First-principles data

compound, space group, case, method, remark, result, experiment
diniobium pentoxide (Nb2O5), P21/m, -, PBE+D3(BJ), -, formation energy per atom -2.63 eV atom⁻¹, "Nb2O5 (high-temperature form, P2/m): formation enthalpy = -454 kcal/mol (298 K)"
TiNbAl6, P4/mmm, -, PET-MAD-S 1.6 (machine-learned potential), -, bulk modulus B_0 110 GPa, -
Ta3WC4, R-3m, pressure: 10 GPa, GGA-PBE, -, density of states N(E) averaged over approximately E_F ± 0.2 eV 0.327 states/eV per atom, -
Y2Bi2Se3Te3, Cm, -1.5% (100) biaxial strain, PBE+D3(BJ), -, m_h* (harmonic average over directions) 0.348 m₀; strain energy 3.468 meV atom⁻¹; average in-plane stress (tensile positive) -1.218 GPa, -
Sr2ScTaO6, R-3, -, AM05, -, calculated E_g 3.52 eV, -
InB7N8, Imm2, -, MACE-MPA-0 (machine-learned potential), doubtful: it includes the strain energy of another functional's geometry, formation energy per atom -0.53 eV atom⁻¹, -
BaSrZr2O6, Amm2, -, HSE06@PBE, -, calculated E_g 5.07 eV, -
PbSi4CGe4, Cm, -, SCAN, doubtful: it includes the strain energy of another functional's geometry, formation energy per atom 0.27 eV atom⁻¹, -
Mg2HgIn2Pb, Pm, -1% biaxial strain in the (010) plane, MACE-MPA-0 (machine-learned potential), -, strain energy 0.467 meV atom⁻¹; average in-plane stress (tensile positive) -0.293 GPa, -
Hf2ZrSiO8, Amm2, -, GGA-PBE, -, formation energy per atom -3.09 eV atom⁻¹, -
MgO, Fm-3m, -, GGA-PBEsol, -, a-axis length 4.210 Å; ρ_calc 3.588 g/cc; avg. NN distance r_NN 2.105 Å; shortest Mg–neighbor distance in the first coordination shell 2.105 Å; longest Mg–X distance (X = first-shell neighbor) 2.105 Å, "a = 4.213 Å (face-centred cubic), density = 3.58 g/cm³ (periclase, 298 K)"
Ca3AsPO8, R3m, -, GGA-PBE, -, calculated smallest direct gap 4.351 eV, -